With HSE06 (partly with r2SCAN force constants) + T-matrix and Boltzmann transport, we obtain for Ti on In's site in wurtzite InN (P63mc) (charge +1, no free-carrier scattering, 1e20 defects/cm³, averaged over directions) (remark: the same calculation in r2SCAN missed its lab check on dopants that give free carriers; from a small supercell, whose images affect the defect strongly) a lattice thermal conductivity at 300 K (with only the defect's mass change) of 85.0 W/(m K).
With rev-vdW-DF2, we obtain for the reaction Mo(N(CH3)2)4* → Mo(CH3NCH2)(N(CH3)2)3* + H* on Mo/Si-terminated tetragonal MoSi2(110) (remark: this method puts whole depositions too far uphill) a reaction energy (each species adsorbed separately) of -0.03 eV.
With rev-vdW-DF2, we obtain for diffusion of the pair of substitutional S and a vacancy on Ni sites along the coincidence interface of NiAl(110) with two sheets of graphene (matched at 9:20 surface cells, rotated by 30°, graphene strained by 0.8% and -1.2%) (remark: the same calculation in r2SCAN missed its lab check; an idealized interface) a segregation energy from the same defect in bulk NiAl (negative if bound) of -2.54 eV.
With r2SCAN with half a core hole, we obtain for an O atom (neighbours Ga at 1.85 Å (which has 4 O), Zn at 1.99 Å (4 O), In at 2.04 Å (5 O)) in low-density non-crystalline InGaZnO4 (mass density 4.75 g/cm³) (defect-free, quenched sample 6, 1 eV broadening, energy scale calibrated to ZnO's measured peak) (remark: not checked against measurements; a learned potential made the glass) a peak cross-section of the O K-edge absorption (1st of 3 peaks) of 1.15 Mb, a peak cross-section of the O K-edge absorption (2nd of 3 peaks) of 0.96 Mb and a peak cross-section of the O K-edge absorption (3rd of 3 peaks) of 0.50 Mb.
Calculations on an ordered monolayer of the phosphonic acid C7H9O3P (R-PO(OH)2 → RPO3H* + H*, R = benzyl, H* on a surface anion) on clean GaN(10-10) surface with r2SCAN+rVV10 on rev-vdW-DF2 geometries (remark: this kind of calculation missed its lab check; at one density or more, protons moved, so the layer isn't quite the equation's product) yield a packing density with the lowest energy per molecule (out of 2.43, 3.04 and 4.06) of 2.43 molecules/nm².
Calculations on the gas-phase dissociative electron attachment e⁻ + GeMe2(tBu) → GeMe(tBu) + CH3⁻ with CCSD(T)//ωB97X-D3(BJ) (remark: not checked against measurements) yield a thermochemical threshold energy at 0 K of 2.09 eV.
With r2SCAN+rVV10 on r2SCAN geometries, we obtain for mode I cleavage on (0001) in hexagonal MoC (P-6m2) (WC-type structure, with a stepped cut in a cell of 5.82 × 5.82 Å at 60°) (remark: not checked against measurements) a relaxed work of separation (both faces together, for the lowest structure found in r2SCAN) of 7.50 J/m².
With DD-r2SCAN, we obtain for Nb on Hf's site next to S on O's site in monoclinic HfO2 (P21/c) (in its lowest form at each charge) (remark: not checked against measurements) a lowest principal value of the elastic dipole (positive if it expands the crystal) (charge +1, Fermi level at the valence band top) of -7.3 eV, a middle principal value of the elastic dipole (positive if it expands the crystal) (charge +1, Fermi level at the valence band top) of 1.4 eV and a highest principal value of the elastic dipole (positive if it expands the crystal) (charge +1, Fermi level at the valence band top) of 17.4 eV.
Calculations on F(O)–C(O) in HfZrO4 (Pc) (polar orthorhombic phase, Hf and Zr in alternate (001) planes, charge 0, spin 1/2, on the O site with 1 Hf and 2 Zr at a mean 2.11 Å and the O site with 2 Hf and 2 Zr at a mean 2.19 Å, about C1 symmetry, nucleus: Zr with 6 O at 2.04 to 2.32 Å and 1 C at 2.22 Å, 2.22 Å from the atom with the most spin) with HSE06 (remark: this charge is never the stable one; the isotropic part is numerically unsure by about 3 MHz; the isotropic part lacks core polarization) yield a principal ⁹¹Zr hyperfine value (smallest in size) of -26.6 MHz, a principal ⁹¹Zr hyperfine value (middle in size) of -31.0 MHz and a principal ⁹¹Zr hyperfine value (largest in size) of -52.3 MHz.
Calculations on Zr(La)–Si(La) in hexagonal La2O3 (charge +2, C1 but nearly Cs symmetry, local vibrational mode: the 3rd highest of 4 found about its light atoms, mainly a stretch of O-Si) with RPBE at r2SCAN's lattice (remark: its lab check passed, but had no case like this) yield a harmonic wavenumber of 790 cm-1.
Calculations on migration of the germanium interstitial in wurtzite BeO (P6_3mc) (path: the lowest for long-range travel within one plane, charge 0) with PBEsol (remark: not checked against measurements) yield a migration barrier of 0.81 eV.
Calculations on the reaction 2 MoSF4(s) = Mo2F8S2(g) (chain structure, space group Pca21, 24 formula units per primitive cell) with r2SCAN-D4//rev-vdW-DF2 (remark: the same calculation in rev-vdW-DF2 missed its lab check on differences between like compounds; the volume may be wrong, to judge by measurements) yield a static sublimation energy (no vibrations) of 93.7 kJ/mol and a sublimation enthalpy at 298 K (estimated as the static energy minus 2RT) of 88.8 kJ/mol.
Calculations on interstitial O near the interface of amorphous HfO2 on monolayer WSe2 (0.1 Å into the monolayer WSe2 from interface 1, bonded to 1 Hf + 1 Se at charge 0, bonded to 3 Hf at charge -2) with HSE06+D3(BJ) (remark: one site in one model; one charge is only metastable; includes a wider rearrangement of the stack; the defect moves or rebonds away from this site; not converged with the cell's size; its depth differs with its charge; this method missed its lab check; includes rebonding) yield a vertical level above valence band of monolayer WSe2 (charge -1 to -2) of 1.05 eV, a relaxation energy after the vertical transition (charge -1 to -2) of 2.30 eV and a mass-weighted displacement ΔQ between the charge states (-1/-2) of 30.3 amu^½ Å.
Calculations on Pd(Ge) in rutile GeO2 (charge -1, spin 1/2, about C2h symmetry, nucleus: Ge with 6 O at 1.86 to 1.92 Å, 3.43 Å from the atom with the most spin, mean of 2 alike) with r2SCAN on HSE06 geometries (remark: rough, as it's sensitive to the k-mesh; the isotropic part lacks core polarization) yield an isotropic ⁷³Ge hyperfine coupling a of -3.63 MHz and an axial ⁷³Ge hyperfine coupling b (A∥ = a + 2b) of -0.11 MHz.
Calculations on Si(Ga)–Cd(Ga) in 3C-GaP (charge 0, Cs symmetry, local vibrational mode: the highest of 3, mainly a stretch of P-Si) with r²SCAN yield a share of the mode's kinetic energy (on the defect's Si) of 0.57, a share of the mode's kinetic energy (on a P 2.24 Å from the defect's Si) of 0.33, a share of the mode's kinetic energy (on a P 2.28 Å from the defect's Si) of 0.05 and an angle of the motion from a ⟨111⟩ direction (for the defect's Si) of 7 degrees.
With r²SCAN, we obtain for H bound to the Nb vacancy in hexagonal NbB2 (P6/mmm) (H next to 1 B) (remark: the real crystal is probably full of vacancies, unlike this ideal one; rough, from a coarse k-mesh) a relaxation volume of -3.2 Å³.
Calculations on the etch step (*N)2SiF2 + HF(g) + MeOH(g) → (*N)SiF3 + *NH + CH3OH(g) (HF breaking the Si-N back bond, with MeOH as the proton's relay; once the site has reacted with 1 HF; the site also has a dative bond to *NH2) on NH2/NH-terminated β-Si3N4(0001) (6.0 NH2/nm², 6.0 NH/nm²) (1.50 nm² cell) with transition-state theory on r2SCAN+rVV10 (remark: this method missed its lab check on barriers; a higher saddle may lie on the way; a lower path may exist) yield a log10 of the rate constant of crossing the barrier in s⁻¹ (from the adsorbed state, 25 °C) of -9.3, a log10 of the rate constant of crossing the barrier in s⁻¹ (from the adsorbed state, 250 °C) of 0.3 and a log10 of the rate constant of crossing the barrier in s⁻¹ (from the adsorbed state, 600 °C) of 5.5.
With HSE06 ΔSCF on r2SCAN geometries, we obtain for an In atom (neighbours O at 2.13, 2.18, 2.22, 2.40 and 2.44 Å; H at 1.81 Å; nearest metal In at 3.05 Å; 1.81 Å from the defect) at interstitial H (charge -1; as H on metal; nearest metals In at 1.8 Å, In at 2.0 Å, In at 2.9 Å, In at 3.1 Å and In at 3.1 Å) in amorphous In2O3 (remark: not checked against measurements; a learned potential made the glass; usually not the lowest form at this charge; includes a lasting rearrangement of the glass; without the cell's charged background, about 0.2 eV higher per unit of positive charge) a core-level In 3d binding-energy shift (relative to its element's mean in the defect-free film) of 0.16 eV.
Calculations on decomposition of SiH3CH3* to CH3* + SiH3* on t-WSi2(112) with Si termination and a precoverage of 14.5 Si/nm² (1.24 nm² cell) with optB88-vdW//rev-vdW-DF2 (remark: not checked against measurements; the surface itself rearranges; the layer rearranges into a lower form than its reference; an adsorbed state may be short-lived; the search may have missed a lower arrangement of the layer) yield a reaction energy (each species adsorbed separately) of -1.92 eV.
Calculations on a surface O atom (bonded to Si, and to Si of the adsorbate; 0.5 Å below the adsorbate-free surface's top heavy atom; one of 3 alike) beside the adsorbed product of the step O-H* + (O)2Si(OEt)2* → (O)3Si(OEt)* + EtOH (earlier: Si(OEt)4 binds at O-H and loses OEt as EtOH, then the grafted group loses OEt as EtOH to another O-H) on a-SiO2 with OH coverage of 4.1 nm⁻² (coverage 0.69 per nm²) with r2SCAN on r2SCAN+rVV10 geometries (remark: one small patch, and a learned potential made the glass; the surface is metastable, as it has a lower form; the product may have lower forms) yield a Bader charge of O (ground state) of -1.60 e, a Bader charge of O (with the core hole, counting its charge) of -0.89 e and a range of the initial-state O 1s shifts over the like atoms (highest less lowest) of 0.06 eV.
Calculations on an In atom (with a share of the trapped electrons; neighbours O at 2.14, 2.19, 2.25 and 2.58 Å; H at 2.10 Å; nearest metal Ga at 2.63 Å; 1.72 Å from the defect) at an O vacancy holding one H (charge -1; as H on metal; the missing O was bonded to 1 In and 2 Ga; nearest metals In at 1.7 Å, Ga at 1.9 Å, Ga at 1.9 Å, Ga at 3.2 Å and Ga at 3.6 Å) in amorphous oxide with a metal composition of In:Ga:Zn = 1:4:1 with r2SCAN ΔSCF (remark: not checked against measurements; a learned potential made the glass; metals trap two of the electrons, and in HSE06 such forms are almost never as stable as charge +1; without the cell's charged background, about 0.2 eV higher per unit of positive charge) yield a core-level In 3d binding-energy shift (relative to its element's mean in the defect-free film) of -0.31 eV.
With HSE06, we obtain for the B_Si–H complex near the Si(001)/HfO2 interface (0.0 Å into the amorphous HfO2 from interface 1, the upper (001) face of Si against HfO2) (remark: one site in one model; the passivant doesn't stay bonded at the defect) a net spin moment (charge state 0) of 0.00 μB.
Calculations on a-ZrO2/a-Al2O3 interface with a nearby oxygen vacancy (2.0 Å into the amorphous ZrO2 from interface 1, at a site bonded to 3 Zr) with HSE06 (remark: one site in one model; the defect moves or rebonds away from this site) yield a net spin moment (charge state +2) of 0.00 μB and a shortest distance across the vacancy, Zr-Zr (charge state +2) of 3.45 Å.
With ωB97M-V/SMD//B3LYP-D4, we obtain for the oxidation by H2O2(aq) combined with F⁻ of the germanium-silicon bond in the GeH(SiH3)2-SiH3 cluster used to model SiGe (3 further explicit waters, etchant at 1 mol/L, its parts already together, multistep oxidation) (remark: this method missed its lab check) a Gibbs energy of the reactant complex relative to the separated reactants (25 °C) of 26.3 kJ/mol, a Gibbs energy of the first transition state relative to the separated reactants (Si-F forms, 25 °C) of 47.2 kJ/mol, a Gibbs energy of the intermediate relative to the separated reactants (with the bond whole, 25 °C) of 35.4 kJ/mol, a Gibbs energy of the second transition state relative to the separated reactants (Ge-O forms, Si-O forms, Ge-Si breaks, O-O breaks and H transfer, 25 °C) of 91.9 kJ/mol and a Gibbs energy of the product complex relative to the separated reactants (25 °C) of -396.7 kJ/mol.
Calculations on a parallel-aligned van der Waals bilayer of WSi2N4 with an AbBcBbA bottom layer and a BcCaCcB top layer (under a vertical pressure of 2 GPa, sites lettered from the bottom, anions in capitals) with LDA (remark: not checked against measurements) yield a calculated band gap of 1.80 eV.
With ωB97M-V//ωB97X-D3(BJ), we obtain for the initial complex of ScCl3 with BBr3 on the gas-phase ligand-exchange pathway to ScBrCl2 + BBr2Cl (singlet) (remark: not checked against measurements) an enthalpy at 298 K relative to the separated reactants of -55.4 kJ/mol.
With rev-vdW-DF2, we obtain for the band of the O-H stretch of weakly hydrogen-bonded OH bonded to two Al (the 2nd highest in wavenumber of 3 such; 2 modes per cell) at the reacting site after the step Ru(dmbd)(CO)3 → Ru(dmbd)(CO)2* + CO (dmbd = 2,3-dimethylbutadiene) on hydroxylated α-Al2O3(0001) surface with 15.3 bridging OH groups per nm² (1.4 nm² cell) (remark: the product may have lower forms) a mean length of the stretching bonds of 0.972 Å.
With rev-vdW-DF2, we obtain for an ordered monolayer of the alcohol C12H26O (R-OH → RO* + H*, R = dodecyl, H* on a surface anion) on clean MgO(100) surface (3.79 molecules per nm², 1 per cell) (remark: protons moved, so the layer isn't quite the equation's product) a number of gauche bonds in the tails of 0 per cell, a mean number of bonds to the surface of 1 per molecule and a bond length from the molecule's O to the surface's Mg of 2.19 Å.
Calculations on an ordered alloy with hafnium at a site fraction x = 1/16 on the tungsten sublattice of W (Im-3m) (neutral W15Hf cell of symmetry Pm-3m, in tension along [100], other stresses relaxed) with r²SCAN yield a transverse strain (along [010], at 1% tensile strain) of -0.3 %, a transverse strain (along [010], at 2.5% tensile strain) of -0.6 %, a transverse strain (along [010], at 5% tensile strain) of -1.3 %, a transverse strain (along [010], at 7.5% tensile strain) of -2.0 %, a transverse strain (along [010], at 10% tensile strain) of -2.7 % and a transverse strain (along [010], at 12.5% tensile strain) of -3.4 %.
Calculations on N-on-O substitution close to the Al2O3/Al0.25Ga0.75N(0001) heterointerface (4.7 Å into the amorphous Al2O3 from interface 1, the Ga face, (0001), of Al0.25Ga0.75N against Al2O3, at a site bonded to 3 Al) with HSE06 (remark: one site in one model) yield a net spin moment (charge state +1) of 0.00 μB, a length of the N atom's shortest bond, to O (charge state +1) of 1.523 Å and an intrinsic atomic orbital (IAO) charge of the N atom (charge state +1) of -0.69 e.
With optB88-vdW//rev-vdW-DF2, we obtain for the reaction Rh(C2H4)2(Cp)* → Rh(C2H4)2* + (Cp)* on Rh(211) precovered with 7.9 NH per nm² (1.78 nm² cell) (remark: the same calculation in rev-vdW-DF2 missed its lab check on clean surfaces' barriers; any barrier to entering the layer is left out) an energy of the transition state relative to the gas-phase reactant of 0.05 eV.
With PBEsol on rescaled r2SCAN geometries, we obtain for an unsupported (100) film with a thickness of 1.41 nm, made of cubic Mo3Si (Pm-3n) (11 atomic layers, both faces Mo/Si-terminated) (remark: not checked against measurements) an excess energy over the bulk crystal (0 K, surplus atoms referred to diamond Si) of 0.324 eV/atom and an excess energy per nominal surface area (0 K, surplus atoms referred to diamond Si) of 2.53 J/m².